Simulation summary

Calculations on W4Nb7Mo [I4/mmm] (on the lattice of Ta4Nb7Mo) with PBEsol yield a N(E) within ~0.4 eV of EF of 0.874 states/eV per atom.

With HSE06, we obtain for ZnZrNi2 [P4/mmm] (same cell size and shape as MgZrNi2) a N(E) within ~0.2 eV of EF of 0.456 states/eV per atom and a mean Fermi speed of 5.377 10⁵ m/s.

Calculations on Y3BiO4Se2 [Amm2] with r2SCAN yield an average volume per atom of 17.8 Å³ per atom.

Calculations on ilmenite ZnSnO3 ((0001)-plane biaxial strain: +1.5%) with PBEsol yield an average volume per atom of 11.6 Å³ per atom.

Calculations on BeZn3S3Te [P3m1] with PET-MAD-S 1.6 (machine-learned potential) yield a ΔEf of -0.85 eV atom⁻¹.

Calculations on CaMgTl2 [Fm-3m] with PBEsol yield an average volume per atom of 25.3 Å³ per atom.

With SevenNet-l3i5 (machine-learned potential), we obtain for Rb2NaLiSe2 [P-4m2] an average volume per atom of 29.7 Å³ per atom.

Calculations on alpha-nitrogen (N) (at 1 GPa) with vdW-DF-cx (remark: doubtful: the result may have an error that comes from the set-up or the analysis) yield a lowest optical phonon frequency at Γ (imaginary shown as negative) of 69.63 cm⁻¹.

Calculations on InAl3PAs3 [Pmm2] (-2% uniaxial strain along [010]) with optB88-vdW yield an E_strained − E_unstrained of 3.154 meV atom⁻¹ and a σ_uniaxial (tensile > 0) of -2.122 GPa.

With rVV10, we obtain for CaClI [C2/m] (at 2 GPa) (remark: without LO-TO splitting) a maximum zone-center phonon frequency (no LO-TO splitting) of 253 cm⁻¹.

With r²SCAN+rVV10, we obtain for HfMo4Se10 [P-3m1] (same cell size and shape as HfSn4Se10) an average nearest-neighbour interatomic distance of 2.632 angstrom.

Calculations on Ca2InGaN2 [P4mm] (at 3 GPa) with PBEsol (remark: without LO-TO splitting) yield a maximum zone-center phonon frequency (no LO-TO splitting) of 706 cm⁻¹.

Calculations on Ag3TiRh4 [P4/mmm] with r2SCAN yield a lowest optical phonon frequency at Γ (imaginary shown as negative) of 89.48 cm⁻¹.

With HSE06, we obtain for Be2CdZn3Te6 [P3m1] a theoretical energy gap of 2.20 eV.

Calculations on K2PbSnSb2 [P3m1] with HSE12s yield a theoretical energy gap of 0.48 eV.

With HSE06, we obtain for In4NAs3 [P3m1] (at 4.5 GPa) an average volume per atom of 23.5 Å³ per atom.

With PBEsol+SOC, we obtain for CeZrPd2Sb2 [P-3m1] (remark: not the ground state) a total magnetic moment per atom of 0.08 Bohr magnetons per atom.

With HISS, we obtain for ScPb [Cmcm] (remark: without LO-TO splitting) a maximum zone-center phonon frequency (no LO-TO splitting) of 214 cm⁻¹.

With PBEsol, we obtain for Sr2Sc2O5 [C2/m] an average volume per atom of 14.5 Å³ per atom.

Calculations on TaMoIr2 [Cmmm] with r²SCAN-L yield a ΔEf of -0.45 eV atom⁻¹.

With r2SCAN, we obtain for V2CGe [C2/m] a ΔEf of -0.47 eV atom⁻¹.

Calculations on NbWRu6Si4 [I4/mmm] with HSE06 yield an average volume per atom of 13.1 Å³ per atom.

With LDA, we obtain for SiGe4C [I-4m2] (at 3 GPa) a N(E) within ~0.2 eV of EF of 0.034 states/eV per atom.

With HSE06, we obtain for MgCu2-type LaCo2 a N(E) within ~0.2 eV of EF of 0.829 states/eV per atom, a spin polarization near the Fermi level of -62.78 % and a largest local magnetic moment (spin contribution) of 1.568 Bohr magnetons.